compound & space group & case & theory & remark & result \\
\hline
Si-O scission by HF with H$_3$O⁺ (aqueous, HSQ cluster model SiH$_3$-OSiH$_3$) & - & extra explicit H2O: 3, etchant: 1 mol/L, preassociated, mechanism: associative & ωB97M-V/C-PCM//B3LYP-D4 & this method missed its lab check; the change with temperature is unreliable & base-10 logarithm of the per-bond Eyring rate in s⁻¹ at 80 °C and a pre-associated etchant concentration of 1 mol L⁻¹ 1.8 \\
the gas-phase dissociation CaS → Ca + S & - & - & PBE0-D3(BJ)//ωB97X-D3(BJ) & not checked against measurements & energy required to break the bond at T = 0 K 3.54 eV \\
gaseous Ta(NH2)⁺ & - & quartet, cation of: amidotantalum & ωB97M-V//ωB97X-D3(BJ) & the doublet is spin-contaminated, so the true gap may differ much; a ground state's spin is unsure & electronic energy difference E(doublet) − E(quartet) 0.09 eV \\
Ta & Im-3m & - & PBEsol + Boltzmann transport with electron-phonon scattering & the same calculation in r2SCAN missed its lab check on Hall coefficients for a constant mean free path & ordinary Hall coefficient R$_0$ in the weak-field limit at 295 K (negative for electron-like carriers) 0.926 ×10⁻¹⁰ m³/C; Hall mobility limited by electron-phonon scattering at T = 295 K 7.6 cm²/Vs \\
wurtzite AlN & - & diffusion of interstitial Hf, path: the lowest for long-range travel within one plane, charge +2 & r²SCAN & a rival form or path lies close; not checked against measurements & migration volume (positive if pressure raises the barrier) -0.2 Å3; slope of migration energy vs. tensile biaxial strain in the (001) plane -83 meV/%; smallest signed change in migration barrier per unit tensile strain over all orientations, uniaxial stress along [100] -78 meV/%; (∂E$_m$/∂ε)_max over orientations, uniaxial stress along [100], tension positive 42 meV/% \\
Cl-adatom defect on free-standing monolayer SnS in the puckered phase & - & - & rev-vdW-DF2 & one charge is never the lowest in HSE06 (negative U); such values missed their lab check & acceptor ionization energy (0/−1) 0.47 eV; (0/−1) CTL below the CBM 1.04 eV; (0/-1) charge transition level relative to the vacuum level -4.32 eV \\
Y-W co-doped m-Hf$_{0.5}$Zr$_{0.5}$O$_2$ (P21/c), 12.5 cat% Y and 6.25 cat% W & - & zero stress, one Hf$_{13}$Zr$_{13}$Y$_4$W$_2$O$_{64}$ special quasirandom structure (SQS) & r2SCAN+rVV10 & - & Q$_{Bader}$(Y), mean 2.24 e; Q$_{Bader}$(Hf), mean 2.72 e; Q$_{Bader}$(Zr), mean 2.68 e; Q$_{Bader}$(W), mean 3.13 e; Q$_{Bader}$(O), mean -1.33 e \\
SiHF$_2$(ads) → SiHF(ads) + F(ads) on Si-terminated NbSi$_2$(10$\bar{1}$2) & - & - & RPBE//rev-vdW-DF2 & not checked against measurements; the surface itself rearranges & reaction energy for separately adsorbed reactants and products 0.04 eV \\
amorphous In-Ga-Zn oxide (In:Ga:Zn = 2:1:1) & - & In atom (neighbours O at 2.10, 2.14, 2.19 and 2.25 Å; H at 1.83 Å; nearest metal Ga at 3.17 Å; 1.83 Å from the defect) at an O vacancy holding one H (charge +1; as H on metal; the missing O was bonded to 2 In and 1 Ga; nearest metals In at 2.1 Å, In at 2.1 Å, Ga at 2.8 Å, Zn at 3.7 Å and Ga at 3.9 Å) & HSE06 ΔSCF on r2SCAN geometries & not checked against measurements; a learned potential made the glass; includes a lasting rearrangement of the glass; without the cell's charged background, about 0.2 eV higher per unit of positive charge & In 3d core-level binding energy shift relative to the In average in the defect-free film 0.33 eV \\
Hf$_{0.5}$Zr$_{0.5}$O$_2$ (polar orthorhombic, No. 29) doped with Al and Nb on 12.5% and 12.5% of the cation sites respectively & - & zero stress, one Hf$_{12}$Zr$_{12}$Al$_4$Nb$_4$O$_{64}$ special quasirandom structure (SQS) & r²SCAN & not checked against measurements & unit-cell parameter a 5.341 Å; b-axis lattice parameter 4.965 Å; c-axis lattice parameter 5.046 Å \\
TS of the silylation WCl$_5$(g) + SiH$_2$Cl$_2$(g) → W(SiHCl$_2$)Cl$_4$(g) + HCl(g) & - & on the S = 1/2 spin surface & ωB97X-D3(BJ) & - & magnitude of the imaginary vibrational frequency 897 cm⁻¹; W–H distance for the extra bond between the two reactants 1.93 Å; bond order (Mayer) of the additional W···H bonding interaction between the reactants 0.24; Cl–Si distance for the extra bond between the two reactants 2.86 Å; bond order (Mayer) of the additional Cl···Si bonding interaction between the reactants 0.14; net Hirshfeld charge on the first reactant moiety 0.01 e \\
single Cr atom on suspended single-layer 1H-TaS$_2$ with one V_S in the top face & - & at the saddle point for penetration through the sheet & rev-vdW-DF2 & - & sheet deformation energy 3.80 eV \\